LDA predicts that boron monoselenide (P63/mmc) has a DOS near EF (about ±0.2 eV) of 0.198 states/eV per atom, a mean Fermi velocity ⟨vF⟩ of 10.78 10⁵ m/s and a ΔE (vs. R-3m phase) of 1130 meV/atom.